Calculated properties

compound  method  remark  k_hop per path along the easiest direction (T = 25 °C) [s⁻¹]  k_hop per path along the easiest direction (T = 100 °C) [s⁻¹]  k_hop per path along the easiest direction (T = 250 °C) [s⁻¹]  k_hop per path along the easiest direction (T = 400 °C) [s⁻¹]
single adatom of Co on Cu(100) with one quarter of its top-layer sites taken by Ga  transition-state theory on r2SCAN+rVV10  not checked against measurements; the added element's arrangement is assumed  47  7400  2.3e+06  5.7e+07